Task: estimate the HSE result for the trigonal AlGe2InSr (11-20) surface (space group P3m1, No. 156) (slab thickness = 6.5 Å).
Answer: ionization energy 4.02 eV

Task: estimate the HSE result for the (010) surface of InAl4As3Sb2 (space group Cm) (4.2 Å film).
Answer: ionization energy 5.75 eV

Task: estimate the MS1 result for the (001) surface of Ag2TeO3 (space group P21/c) (7.2 Å film).
Answer: ionization energy 4.79 eV

Task: estimate the HISS result for the hexagonal SSeTlY (11-20) surface (space group P63mc, No. 186) (slab thickness = 6.0 Å).
Answer: ionization energy 4.90 eV

Task: estimate the HSE result for the (100) surface of In3P2As (space group C2) (18.9 Å film).
Answer: ionization energy 5.45 eV

Task: estimate the HSE result for the orthorhombic BaCaGe (100) surface (space group Pnma, No. 62) (slab thickness = 4.2 Å).
Answer: ionization energy 2.41 eV

Task: estimate the GGA-PBEsol result for the NaCl-type barium polonide (110) surface (slab thickness = 7.5 Å).
Answer: ionization energy 3.52 eV

Task: estimate the r²SCAN result for the monoclinic GeO4Ti (001) surface (space group P21/c, No. 14) (slab thickness = 4.9 Å).
Answer: ionization energy 7.37 eV

Task: estimate the GGA-PBEsol result for the (001) surface of ZnVO3 (space group P-1) (5.0 Å film).
Answer: ionization energy 4.63 eV

Task: estimate the PBEsol+D3(BJ) result for the trigonal Cl6LiRbSn (11-20) surface (space group P312, No. 149) (slab thickness = 13.0 Å).
Answer: ionization energy 6.02 eV

Task: estimate the rVV10 result for the hexagonal ordered Li3As0.5Sb0.5 (11-20) surface (space group P-6m2, No. 187) (slab thickness = 11.2 Å).
Answer: ionization energy 4.34 eV

Task: estimate the LDA result for the tetragonal ordered ZnSe0.2Te0.8 (100) surface (space group I-4m2, No. 119) (slab thickness = 6.4 Å).
Answer: ionization energy 5.39 eV